Computed values

Crystal & Space group & System & Method & net magnetic moment μ [Bohr magnetons per atom] \\
\hline
Co$_3$Ta (0001) & P6$_3$/mmc, No. 194 & slab thickness = 8.2 Å & r2SCAN meta-GGA & 0.61 \\
SnMn$_2$S$_6$ & C2/m, No. 12 & free-standing 2D crystal, 1-layer-thick film & rVV10 & 0.67 \\